Simulation summary

Task: estimate the r²SCAN result for Co3NiB4 (Pm).
Answer: average distance from Co to its 7 nearest neighbors 2.103 angstrom and average distance from Ni to its 7 nearest neighbors 2.130 angstrom